DFT results

Compound  System  Theory  Remark  Result
Al/F co-substituted polar orthorhombic HfO₂, Al at 6.25% of the cation sublattice and F at 3.12% of the anion sublattice  zero stress, one Hf₃₀Al₂O₆₂F₂ SQS supercell, coherent switching, oxygen moving across the cation planes, Pbcm pathway  DFT (LDA)  not checked against measurements  activation barrier for ferroelectric switching 147.3 meV per formula unit; energy of the switched state referenced to the as-built state, dopants staying on the same sites 6.0 meV per formula unit; Psp (half the switching charge along c) 70.2 μC cm⁻²
w-ZnO:Mg with Mg at 16.7% of cation sites  film orientation (0001), biaxial strain -3%, one Zn₄₀Mg₈O₄₈ SQS, switching path: uniform, via layered hexagonal  DFT (r2SCAN)  not checked against measurements  activation barrier for ferroelectric switching 367.1 meV per formula unit; energy of the switched state referenced to the as-built state, dopants staying on the same sites -0.1 meV per formula unit
wurtzite Al₀.₇₅Sc₀.₂₅N with Zn on 6.25% of the cation sites and compensating vacancies on 2.08% of the N sites  σ = 0, Al₃₃Sc₁₂Zn₃N₄₇ SQS (one configuration), homogeneous P reversal, wurtzite → h-BN-like → inverted wurtzite  DFT (r2SCAN)  not checked against measurements  activation barrier for ferroelectric switching 130.8 meV per formula unit; energy of the switched state referenced to the as-built state, dopants staying on the same sites 22.3 meV per formula unit
wurtzite AlN with Dy on 33.3% of the cation sites  stress-free, one quasi-random Al32Dy16N48 cell, uniform polarization reversal through the layered hexagonal structure  r2SCAN+rVV10  not checked against measurements  activation barrier for ferroelectric switching 225.9 meV per formula unit; energy of the switched state referenced to the as-built state, dopants staying on the same sites 2.0 meV per formula unit; Psp (half the switching charge along c) 107.8 μC cm⁻²
HfO₂ (polar orthorhombic, Pca2_1) co-doped with Gd on 6.25% and Ce on 3.12% of cation sites, with charge-compensating vacancies on 1.56% of the O sublattice  fully relaxed, one Hf₂₉Gd₂CeO₆₃ SQS, lowest unconstrained polarization switching pathway found for 32 f.u.  DFT (PBEsol)  not checked against measurements  activation barrier for ferroelectric switching 49.1 meV per formula unit
magnesium-doped Hf₀.₅Zr₀.₅O₂ in the polar Pca2_1 phase, Mg on 3.12% of cation sites with compensating V_O on 1.56% of O sites  -1% biaxially strained (111) film, disorder represented by a single Zr₁₆Hf₁₅MgO₆₃ SQS, concerted polarization flip, polar and spacer layers exchanging roles  DFT (r2SCAN)  not checked against measurements  activation barrier for ferroelectric switching 54.2 meV per formula unit; energy of the switched state referenced to the as-built state, dopants staying on the same sites 21.1 meV per formula unit; Psp (half the switching charge along c) 50.0 μC cm⁻²
HfO₂ (polar orthorhombic, Pca2_1) co-doped with La on 12.5% and Ce on 6.25% of cation sites, with charge-compensating vacancies on 3.12% of the O sublattice  fully relaxed, one Hf₂₆La₄Ce₂O₆₂ SQS, lowest unconstrained polarization switching pathway found for 32 f.u.  HSE06 on r2SCAN+rVV10 geometries  not checked against measurements; the polar phase is strongly distorted  activation barrier for ferroelectric switching 17.2 meV per formula unit
magnesium- and tantalum-codoped wurtzite AlN, with 25% and 12.5% of cation sites occupied, respectively  (0001) film, equibiaxial strain -2%, one SQS realization (Al₃₀Mg₁₂Ta₆N₄₈), lowest unconstrained path found for polarization switching in 48 f.u.  r2SCAN+rVV10  not checked against measurements  activation barrier for ferroelectric switching 65.9 meV per formula unit
wurtzite-phase Al₀.₇₅Sc₀.₂₅N in which phosphorus occupies 8.33% of the anion positions  fully relaxed, one Al₃₆Sc₁₂P₄N₄₄ SQS, lowest unconstrained polarization switching pathway found for 48 f.u.  DFT (r2SCAN)  not checked against measurements  activation barrier for ferroelectric switching 69.5 meV per formula unit
Hf₀.₅Zr₀.₅O₂ (Pca2₁) doped with Ce at 6.25% of the cation sublattice  (001) film, +2% biaxial strain, Hf₁₅Zr₁₅Ce₂O₆₄ SQS cell, homogeneous polarization switching via Pbcm with O crossing the cation planes  DFT (LDA)  not checked against measurements  activation barrier for ferroelectric switching 142.3 meV per formula unit; energy of the switched state referenced to the as-built state, dopants staying on the same sites 0.1 meV per formula unit; Psp (half the switching charge along c) 69.7 μC cm⁻²
wurtzite Ga₀.₇₅Sc₀.₂₅N doped with O (6.25% of anion sites), charge-compensated by cation vacancies (2.08% of cation sites)  σ = 0, Ga₃₅Sc₁₂N₄₅O₃ SQS (one configuration), homogeneous P reversal, wurtzite → h-BN-like → inverted wurtzite  HSE06 on r2SCAN+rVV10 geometries  not checked against measurements  activation barrier for ferroelectric switching 253.7 meV per formula unit
wurtzite AlN co-doped with Be on 8.33% of cation sites and O on 8.33% of anion sites  fully relaxed, one Al₄₄Be₄N₄₄O₄ SQS, lowest unconstrained polarization switching pathway found for 48 f.u.  r2SCAN+rVV10  not checked against measurements  activation barrier for ferroelectric switching 82.7 meV per formula unit
HfO₂ (Pca2₁) doped with Ti at 3.12% of the cation sublattice  unstressed, a single quasi-random Hf₃₁TiO₆₄ supercell, uniform P reversal in which polar and spacer layers trade places  DFT (PBEsol)  not checked against measurements  activation barrier for ferroelectric switching 80.4 meV per formula unit; energy of the switched state referenced to the as-built state, dopants staying on the same sites 0.0 meV per formula unit; Psp (half the switching charge along c) 54.5 μC cm⁻²
polar orthorhombic (Pca21) Hf0.5Zr0.5O2 with La on 6.25% of the cation sites, Ge on 3.12% of the cation sites and compensating vacancies on 1.56% of the O sites  stress-free, one quasi-random Zr15Hf14La2GeO63 cell, lowest unconstrained path found for polarization reversal in 32 formula units  DFT (r2SCAN)  not checked against measurements  activation barrier for ferroelectric switching 24.1 meV per formula unit
polar orthorhombic HfO₂ (space group Pca2_1) with 12.5% of the cations replaced by Al and 12.5% by Ta  no applied stress, one quasirandom Hf₂₄Al₄Ta₄O₆₄ supercell, single-domain homogeneous reversal by way of the T phase (P4_2/nmc)  DFT (LDA)  not checked against measurements; the tetragonal structure is no minimum here, so the path may pass by others  activation barrier for ferroelectric switching 42.0 meV per formula unit; energy of the switched state referenced to the as-built state, dopants staying on the same sites -8.7 meV per formula unit; Psp (half the switching charge along c) 48.4 μC cm⁻²
polar orthorhombic (Pca21) Hf0.5Zr0.5O2 with Mg on 3.12% of the cation sites and compensating vacancies on 1.56% of the O sites  stress-free, one quasi-random Zr16Hf15MgO63 cell, uniform polarization reversal with oxygen crossing the cation planes, through Pbcm  DFT (r2SCAN)  not checked against measurements  activation barrier for ferroelectric switching 154.7 meV per formula unit; energy of the switched state referenced to the as-built state, dopants staying on the same sites 0.7 meV per formula unit; Psp (half the switching charge along c) 67.5 μC cm⁻²
polar orthorhombic (Pca21) ZrO2 with Sc on 12.5% of the cation sites and F on 6.25% of the anion sites  stress-free, one quasi-random Zr28Sc4O60F4 cell, lowest unconstrained path found for polarization reversal in 32 formula units  DFT (PBEsol)  not checked against measurements  activation barrier for ferroelectric switching 44.4 meV per formula unit
HfO₂ (Pca2₁) doped with Ce at 12.5% of the cation sublattice  fully relaxed, one Hf₂₈Ce₄O₆₄ SQS, lowest unconstrained polarization switching pathway found for 32 f.u.  DFT (LDA)  not checked against measurements; its saddle is one of uniform reversal  activation barrier for ferroelectric switching 45.9 meV per formula unit
dysprosium-doped HfO₂ in the polar Pca2_1 phase, Dy on 6.25% of cation sites with compensating V_O on 1.56% of O sites  unstressed, a single quasi-random Hf₃₀Dy₂O₆₃ supercell, uniform P reversal in which polar and spacer layers trade places  HSE06 on r2SCAN+rVV10 geometries  not checked against measurements; may be too low, as this method's own top may lie elsewhere; another path to the same state is lower  activation barrier for ferroelectric switching 52.1 meV per formula unit
manganese-doped ZrO₂ in the polar Pca2_1 phase, Mn on 6.25% of cation sites with compensating V_O on 3.12% of O sites  no applied stress, one quasirandom Zr₃₀Mn₂O₆₂ supercell, single-domain homogeneous reversal by way of the T phase (P4_2/nmc)  HSE06 on r2SCAN+rVV10 geometries  not checked against measurements; probably an upper bound  activation barrier for ferroelectric switching 26.6 meV per formula unit
wurtzite Al₀.₆₇Sc₀.₃₃N with Mg on 12.5% of the cation sites and compensating vacancies on 4.17% of the N sites  fully relaxed, one Al₂₆Sc₁₆Mg₆N₄₆ SQS, lowest unconstrained polarization switching pathway found for 48 f.u.  HSE06 on r2SCAN+rVV10 geometries  not checked against measurements; its saddle is one of uniform reversal  activation barrier for ferroelectric switching 15.0 meV per formula unit
calcium- and tantalum-codoped wurtzite GaN, with 25% and 12.5% of cation sites occupied, respectively  σ = 0, Ga₃₀Ca₁₂Ta₆N₄₈ SQS (one configuration), homogeneous P reversal, wurtzite → h-BN-like → inverted wurtzite  HSE06 on r2SCAN+rVV10 geometries  not checked against measurements  activation barrier for ferroelectric switching 232.9 meV per formula unit
polar orthorhombic (Pca21) HfO2 with Co on 6.25% of the cation sites and compensating vacancies on 3.12% of the O sites  stress-free, one quasi-random Hf30Co2O62 cell, lowest unconstrained path found for polarization reversal in 32 formula units  DFT (LDA)  not checked against measurements  activation barrier for ferroelectric switching 31.8 meV per formula unit
w-AlN:B with B at 8.33% of cation sites  film orientation (0001), biaxial strain -3%, one Al₄₄B₄N₄₈ SQS, switching path: uniform, via layered hexagonal  r2SCAN+rVV10  not checked against measurements  activation barrier for ferroelectric switching 590.7 meV per formula unit; energy of the switched state referenced to the as-built state, dopants staying on the same sites 0.0 meV per formula unit